Crystal	Space group	Functional	Result
triclinic C15H10BBrF2N2	P-1, #2	r2SCAN+rVV10	electron DOS mass mde 6.5 m0; 300 K effective density of conduction-band states NC 4.2e+20 cm⁻³; energy distance from the lowest conduction band to the next 0.04 eV; hole effective mass 5.2 m0; density of states effective mass of holes 7.1 m0; effective DOS Nv (T = 300 K) 4.8e+20 cm⁻³
Sr2In5Al3	P-4m2	DFT-r2SCAN	free-carrier plasma frequency 3.84 eV; root-mean-square Fermi velocity 8.45 ×10⁵ m/s; interconnect figure of merit ρλ 31.0 ×10⁻¹⁶ Ω m²; ħω_p,min 1.84 eV; ωp,max 4.52 eV; resistivity–mean free path product along the best axis 22.9 ×10⁻¹⁶ Ω m²